Simulation summary

gaseous Ni(tmeda)(OOH)Cl, tmeda: tetramethylethylenediamine / r2SCAN-D4//ωB97X-D3(BJ) / singlet–triplet splitting E(S) − E(T) 15.3 kJ mol⁻¹
otherwise clean Si(111)-2×2 with adatoms, reaction F* + H* → HF(g) (recombinative desorption) at an adatom and the nearest rest atom (Ge-F and Ge-H), 1.54 nm² cell / rev-vdW-DF2//r2SCAN+rVV10 (remark: r2SCAN+rVV10 missed its lab check on barriers) / barrier height 1.72 eV / reverse barrier height with respect to the products in their adsorbed state 0.36 eV
α-cristobalite SiO2(101) slab bearing 4.9 single silanols (≡Si-OH) per square nanometer of surface, band of the Si-O stretch of O bonded to Hf and Si (mixed with the Hf-O stretch of O bonded to Hf and Si; bend of OH bonded to Si; one mode per cell) at the reacting site after the step Si-O-H* + HfCl4 → Si-O-HfCl3* + HCl (earlier: SiCl4 binds at O-H and loses Cl as HCl, then H2O replaces the grafted group's Cl with OH, releasing HCl (three times)), cell area 1.6 nm² / r2SCAN+rVV10 (remark: not checked against measurements; the product may have lower forms) / per-cell infrared absorption intensity for light polarized normal to the surface 50 km/mol
amorphous 4:1:1 indium-gallium-zinc oxide, In atom (bonded to 5 O at 2.06 to 2.28 Å), defect-free quenched configuration #7 / DFT-r2SCAN (remark: such values missed their lab check, which had only other elements; a learned potential made the glass) / ¹¹⁵In NMR quadrupolar coupling parameter C_Q -80 MHz / η_Q 0.52